Crystal	Symmetry	Case	Method	Remark	Result
aqueous cleavage of the Si-Si bond of SiF-Si at a corner of a ten-atom cage cut from silicon and capped with H, as on a (111) face (a cluster model of silicon) by acid hydrolysis with H3O⁺	-	associative pathway, 3 additional explicit waters, etchant concentration 1 mol/L	ωB97M-V/SMD//B3LYP-D4	this method missed its lab check; a structure keeps a stray imaginary mode; probably too high, as the hydronium must stay beside the bond	electronic energy of the reactant complex relative to the separated reactants -24.5 kJ/mol
adlayer of Me-amd on Al/Cu-terminated η2-CuAl(001) (axes b < c < a)	-	1.48 nm² cell, Me-amd: N,N'-dimethylacetamidinate	RPBE//rev-vdW-DF2	not checked against measurements; the surface itself rearranges; at best metastable in rev-vdW-DF2; a forced packing, past saturation; may be far too high, as forms that rebuild the surface were set aside	mean formation energy per adsorbate (4.7 per nm², against CH4(g), NH3(g) and H2(g)) 6.46 eV
M-phase (P21/c) Hf0.5Zr0.5O2 (-111) film with 6 layers of metal ions and vacuum on both sides	-	Hf and Zr in alternate planes, with 2 H2O taken up on each face, doped with 2 La for Hf and 1 O vacancy per 44 Å² cell, dopants in the outermost cation layer at the face with the higher vacuum level before doping	r2SCAN+rVV10	not checked against measurements; includes a lasting rearrangement of the host	mean effective coordination number of La 5.85; mean bond length of La 2.395 Å; mean Bader charge of La 2.16 e; shortest distance from La to La 3.65 Å; shortest distance from La to O vacancy 3.48 Å; mean change in the bond vectors far from the dopants 0.01 Å
reaction Ir(EtCp)(chd)* + O* → Ir(EtCp)* + cyclo[CH(O)CHCH2CH2CHCH]* on Ir(111) precovered with 5.0 O per nm²	-	1.61 nm² cell, chd: 1,3-cyclohexadiene	harmonic transition-state theory on r2SCAN+rVV10//rev-vdW-DF2	the same calculation in rev-vdW-DF2 missed its lab check on clean surfaces' barriers; an adsorbed state may be short-lived; the barrier may be too high, as the path starts above the reactants' lowest state; a lower path, on which other bonds change too, may exist; the barrier may be too low, as DFT didn't follow the whole path; the path may rise further; only an estimate, as no saddle converged; may be too fast, as any rise to the separated fragments isn't counted	log10 of the forward rate constant in s⁻¹ (200 °C, per site at unit coverages) -11.0; log10 of the forward rate constant in s⁻¹ (300 °C, per site at unit coverages) -6.8; log10 of the forward rate constant in s⁻¹ (400 °C, per site at unit coverages) -3.8
α-cristobalite SiO2(101) with 4.9 single silanols per nm²	-	band of the Si-O stretch of O bonded to Al and Si (mixed with the Al-O stretch of O bonded to Al and Si; one mode per cell) at the reacting site after the step O-SiMe3* + AlMe3 → O-AlMe2* + SiMe4 (earlier: SiMe3(NMe2) binds at O-H and loses NMe2 as HNMe2), 1.6 nm² cell	rev-vdW-DF2	the product may have lower forms	mean length of the stretching bonds 1.600 Å
amorphous Al2O3 with a surface OH density of 7.2 nm⁻²	-	surface O atom (bonded to 3 Al; accepting an H bond from N; 2.5 Å below the adsorbate-free surface's top heavy atom) beside reacted ZrCp(NMe2)3 (turned into C11H24N3Zr (with H from the slab, on O)), coverage 0.45 × 10¹⁴ cm⁻²	r2SCAN+rVV10	one small patch, and a learned potential made the glass; the surface is metastable, as it has a lower form; other products may be lower	shortest bond length O-Al 1.75 Å; longest bond length O-Al 2.27 Å; hydrogen-bond length from H to its acceptor (accepted from N) 1.86 Å
zinc telluride (ZnTe)	F-43m	scandium substituting for zinc	HSE06	-	distance from the Sc atom to its nearest neighbour, Te (charge 0) 2.78 Å; displacement of the Sc atom from the lattice site (charge 0) 0.02 Å
monoclinic zirconium oxide	P21/c	nitrogen substituting for oxygen paired with magnesium substituting for zirconium, charge +2, spin 1/2, on the O site with 3 Zr at a mean 2.09 Å, about C1 symmetry, nucleus: Mg with 4 O at 1.94 to 2.03 Å and 1 N at 2.03 Å, part of the defect, 2.03 Å from the atom with the most spin	DD-PBE0 on HSE06 geometries	the isotropic part lacks core polarization	isotropic ²⁵Mg hyperfine coupling a -11.8 MHz; axial ²⁵Mg hyperfine coupling b (A∥ = a + 2b) -1.47 MHz
clean Al(110) + 6.7 F/nm²	-	recoil ejection of AlF from the surface, single trajectory, recoil energy 8.25 eV, whole AlF group kicked along the outward surface normal, 4 Al–F bonds to the surface, group's Al atom 1.64 Å below the topmost atom, 0.90 nm² cell, 0 K	r2SCAN molecular dynamics	-	magnetic moment within the AlF's atomic spheres (at 9.04 fs) 0.00 μB; magnetic moment within the AlF's atomic spheres (at 21.25 fs) 0.00 μB; magnetic moment within the AlF's atomic spheres (at 37.35 fs) 0.37 μB; magnetic moment within the AlF's atomic spheres (at 63.5 fs) 0.11 μB; magnetic moment within the AlF's atomic spheres (at 92.76 fs) 0.00 μB
normal Si-O bond in the near-interface region of the HfSiO4/Si(001) stack	-	0.1 Å into the Si from interface 1, the upper (001) face of Si against HfSiO4, total charge 0, reaction: Si-O + HF → Si-F + H-O	HISS + transition-state theory with a kT/h prefactor	one path at one site in one model; an end point may not be fully relaxed; more than one step, with one saddle converged; not checked against measurements	log10 of the zero-point-corrected forward rate per second (at 125 °C) -9.5; log10 of the zero-point-corrected forward rate per second (at 400 °C) -0.1
4H-SiC	P63mc	As on Si's site next to Mg on Si's site, in its lowest form at each charge	DD-r2SCAN	not checked against measurements	lowest principal value of the elastic dipole (positive if it expands the crystal) (charge 0) 10.5 eV; middle principal value of the elastic dipole (positive if it expands the crystal) (charge 0) 14.2 eV; highest principal value of the elastic dipole (positive if it expands the crystal) (charge 0) 15.9 eV
hafnon (hafnium(IV) silicate)	-	phosphorus substituting for silicon paired with boron substituting for silicon, charge +1, spin 1/2, about Cs symmetry, nucleus: B with 4 O at 1.45 to 1.62 Å, part of the defect, 1.62 Å from the atom with the most spin	HSE06	-	quadrupole coupling eQVzz/h of ¹¹B 1.69 MHz; field-gradient asymmetry η 0.18; net spin on the atom (in its Voronoi cell) -0.014 electrons; net s spin on the atom (in its PAW sphere) -0.003 electrons; net p spin on the atom (in its PAW sphere) -0.012 electrons
amorphous Ga2O3 (a-Ga2O3)	-	O atom (bonded to 3 Ga; 3.57 Å from the defect) at an O vacancy holding one H (charge -1; as H on metal; the missing O was bonded to 3 Ga; nearest metals Ga at 1.9 Å, Ga at 2.0 Å, Ga at 2.2 Å, Ga at 3.0 Å and Ga at 3.2 Å)	r2SCAN	such values missed their lab check; a learned potential made the glass; metals trap two of the electrons	quadrupole coupling C_Q of ¹⁷O 4.75 MHz; field-gradient asymmetry η 0.26
wolfram (W)	Im-3m	Al_W + O_i defect complex, 108-site supercell, pair distance 1.76 Å, no shared host neighbors, O coordinated to 5 W	r2SCAN	not checked against measurements; the interaction reaches far, so further shells and periodic images may matter	binding energy (positive if they attract) 1.541 eV
V_O+H+F near the interface of amorphous SiO2 on amorphous InGaZnO4	-	at a depth of 1.6 Å in amorphous SiO2 from interface 1	HSE06	one site in one model	net spin moment (charge state 0) 0.00 μB
MoP	P-6m2	Ir migration by the interstitial mechanism	r2SCAN	-	Bader charge of Ir (at the transition state) -0.52 e; magnetic moment of Ir (at the transition state) 0 μB; relaxation volume (at the transition state) 24.2 Å³; shortest Ir-Mo distance (at the transition state) 2.35 Å; shortest Ir-P distance (at the transition state) 2.36 Å
ZnF2(110)	-	ligand transfer F* + SiCl2(CH3)2 → Cl* + SiFCl(CH3)2, which hands Cl to a top Zn atom (originally bonded to 5 F), 1.65 nm² cell	HSE06-D3(BJ)//r2SCAN+rVV10	not checked against measurements	energy of the most strongly bound state found (relative to the separated reactants) -1.86 eV; reaction energy (from the most strongly bound state found to the separated products) 1.19 eV
monoclinic hafnium dioxide	-	titanium substituting for hafnium paired with silicon substituting for hafnium, charge -1, C1 symmetry, local vibrational mode: the highest of 3, mainly a stretch of O-Si	HSE06 at r2SCAN's lattice	its lab check passed, but had no case like this	harmonic wavenumber 915 cm-1
amorphous In-Zn-O with In:Zn = 1:5	-	13 O atoms (those within 4 Å of the defect) at an O vacancy holding one H (charge +1; as H on metal; the missing O was bonded to 2 In and 2 Zn; nearest metals Zn at 2.0 Å, Zn at 2.0 Å, In at 2.2 Å, In at 2.9 Å and Zn at 3.2 Å)	r2SCAN	not checked against measurements; a learned potential made the glass; without the cell's charged background, about 0.2 eV higher per unit of positive charge	mean initial-state O 1s binding-energy shift (relative to the same atoms without the defect) 0.13 eV
Pt2W	Immm	-	RPBE	-	lattice constant a 2.8081 Å; lattice constant b 3.9936 Å; lattice constant c 8.3959 Å
SiF3N(CH3)2(ads) → SiF2N(CH3)2(ads) + F(ads) on CoSi2(110) with mixed Co/Si termination	-	-	optB88-vdW//rev-vdW-DF2	not checked against measurements	reaction energy (each species adsorbed separately) -0.48 eV
hydroxylated wurtzite ZnO(10-10) bearing terminal OH, bridging OH and H2O at 3.0, 3.0 and 3.0 per nm² respectively	-	C atom (in CHO2; bonded to H and 2 O) of reacted HCOOH (split into CHO2 (on Zn) and H (on O)), coverage 0.75 × 10¹⁴ cm⁻²	HSE06 ΔSCF on r2SCAN+rVV10 geometries	other products may be lower; less sure, as electrons probably drifted into a level that the hole pulls down	core-level C 1s binding energy (from the vacuum level of the adsorbate-free surface, calibrated to one measured line) 293.52 eV
Ni(111) (clean)	-	band of the symmetric Ni-Mo stretch of Mo bonded to Cl, three Ni and two O (mixed with the motion of the slab's own bonds; one mode per cell) at the reacting site after the step MoO2Cl2 → MoO2Cl* + Cl*, cell area 0.8 nm²	rev-vdW-DF2	the product may have lower forms	mean length of the stretching bonds 2.378 Å
Rh	Fm-3m	cleavage through a sheet of Zr on Rh sites in the (111) plane, 4.0 Zr per nm² or 1 per 4 primitive cells of the plane, neutral cell, cut between atomic planes 2.19 Å apart	r2SCAN+rVV10 on r2SCAN geometries	the same calculation in r2SCAN missed its lab check; r2SCAN probably overstates the clean faces' magnetism	change in the relaxed work of separation per Zr atom (its segregation energy from the crystal to the new surface, negative if it embrittles) -0.19 eV; relative change in the relaxed work of separation (from the pure crystal's) -2.3 %
non-crystalline In–Ga–Zn oxide with [In]:[Ga]:[Zn] = 3:1:1	-	O atom (neighbours In at 2.06 Å (which has 6 O), In at 2.07 Å (5 O), In at 2.14 Å (5 O)), quenched structure 6, no defects, broadening of 1 eV, energy axis shifted so the ZnO peak matches experiment	r2SCAN with half a core hole	not checked against measurements; a learned potential made the glass	peak cross-section of the O K-edge absorption (1st of 3 peaks) 1.17 Mb; peak cross-section of the O K-edge absorption (2nd of 3 peaks) 0.59 Mb; peak cross-section of the O K-edge absorption (3rd of 3 peaks) 0.66 Mb
Ge-topped Si(001)-2×1 surface, otherwise adsorbate-free	-	band of the antisymmetric Si-H stretch of SiH2 bonded to two Ge (one mode per cell) at the reacting site before the step SiH2* → SiH* + H* (bridging neighbouring atoms of two dimers in one row (Ge and Ge)), cell area 2.4 nm²	rev-vdW-DF2	not checked against measurements	infrared intensity (per cell, field normal to the surface) 40 km/mol
near-interfacial V_O defect with one F atom added, a-Al2O3 on a-SiO2	-	at a depth of 2.1 Å in amorphous Al2O3 from interface 1	HSE06	one site in one model; an unsure charge correction; a lower structure may be missing; not checked against measurements	binding energy (positive if bound) relative to interstitial F 5.1 Å into the amorphous Al2O3 (Fermi level at the VBM of amorphous Al2O3) 1.34 eV; binding energy (positive if bound) relative to interstitial F 5.1 Å into the amorphous Al2O3 (Fermi level at mid-gap of amorphous Al2O3) 1.34 eV
amorphous In-Ga-O with In:Ga = 2:1	-	Ga atom (bonded to 5 O at 1.84 to 2.11 Å), quenched, defect-free, sample ID 5	r2SCAN with semicore states	such values missed their lab check; a learned potential made the glass	quadrupole coupling C_Q of ⁷¹Ga 19.2 MHz
a bilayer of GaSe-type GaInSe2 (Se-Ga-In-Se from the bottom) on SnSe2 with its upper layer shifted 5/12 of the cell's long diagonal from AbC CaaC stacking	-	sites lettered from the bottom, anions in capitals, strained to a common lattice, AbC AbbA is at 1/3	r2SCAN+rVV10	not checked against measurements	energy relative to AbC AbbA stacking 10.36 meV per unit cell; interlayer spacing between the facing atomic planes 3.238 Å; electrostatic potential step (vacuum above minus below) -213.0 mV
TS1 (aqueous In–N cleavage by HF2⁻, InF2(H2O)-NHIn(OH)2(H2O) cluster model of InN)	-	3 further explicit waters, etchant at 1 mol/L, a path on which the metal first binds the new group; at this point: In-F forms and In-O breaks	B3LYP-D4/C-PCM	-	In-N distance (bond to the leaving group) 2.183 Å; magnitude of the imaginary frequency 85 cm-1; In-F distance (forming bond) 2.488 Å; angle between the forming bond and the bond to the leaving group 82 degrees
O-site F in amorphous Ga-Zn mixed oxide ([Ga]:[Zn] = 5:1)	-	in place of an O atom that had three Ga nearest neighbors at 1.84, 1.88 and 1.90 Å	HISS	a learned potential made the glass; not checked against measurements; one site in one model; includes a lasting rearrangement of the glass	transition level below conduction band (+1/-1) 0.34 eV
interstitial O in the subsurface of Al/Ru-terminated RuAl(110)	-	1.3 oxygen atoms per nm², in the most stable of the sites lying 2.15 to 4.3 Å under the surface	rev-vdW-DF2	this method missed its lab check on pure metals	absorption energy (O taken from gaseous H2O minus H2, negative if exothermic) 1.33 eV; energy relative to O on the surface 2.15 eV